Calculated properties

formula; system; theory; remark; E_B(F 1s) (adsorbate-free surface E_vac = 0, calibrated to one experimental line) [eV]
hydroxylated monoclinic HfO2(001), with 7.6 bridging OH per nm²; "F atom (bonded to Hf of the surface; accepting an H bond from O) of reacted XeF2 (split into Xe (with no bond to the surface) and 2 × F (on Hf)), coverage 0.95 per nm²"; PBEsol ΔSCF on r2SCAN+rVV10 geometries; "its lab check passed, but had no case like this; other products may be lower"; 688.48